When Sc₂YLaSb₂ in Imma is calculated with DFT-LDA (remark: doubtful: it includes the strain energy of another functional's geometry), the energy of mixing from YScSb and LaScSb in the P4/nmm structure is 20.84 meV/atom.

We ran DFT-LDA on Sc₄YLa₃Sb₄ in I4mm (remark: doubtful: it includes the strain energy of another functional's geometry) and found that its energy of mixing from YScSb and LaScSb in the P4/nmm structure is 14.81 meV/atom.